Crystal  Symmetry  Case  Method  Remark  Result
LiAc₂OsSe₆  Fm3̄m  -  LDA  -  density of states N(E) averaged over approximately EF ± 0.2 eV 0.915 states/eV per atom; elastic constant C11 100.7 GPa; elastic constant C12 61.05 GPa; elastic constant C44 -4.69 GPa
arsenic dioxide (AsO₂)  Im3̄m  -  TASK  -  reflectance at 589 nm 50.52 %; real refractive index (589 nm) 2.323; Im(ñ) at 589 nm 2.781; real refractive index (193 nm) 2.132; Im(ñ) at 193 nm 0.434
MnS₆F₂  C2/m  spins alternating (110) planes  DD-r²SCANH  -  calculated energy band gap 2.99 eV
Ni₇LiCu₄  Pmm2  -  PBEsol+DMFT  -  largest long-lived d-shell local moment in the paramagnetic state 0.273 μ_B; max. instantaneous d moment 1.013 μ_B; quasi-particle mass in units of the bare band mass 2.053
TlAlO₂  Ima2  -  GGA-PBEsol  -  formation energy from the elements -2.17 eV atom⁻¹
Ru₂Pt₄CoCu  C222  -  r²SCAN  -  density of states N(E) averaged over approximately EF ± 0.2 eV 0.897 states/eV per atom; spin polarization around the Fermi energy 6.69 %; maximum local spin moment 2.060 μ_B
Cd4GeSiO8  P2/m  -  rev-vdW-DF2  -  electron band mass 0.15 m_0
BaHfN₂  P4/nmm  -  HLE17  doubtful  mh* (harmonic average over directions) 0.636 m_0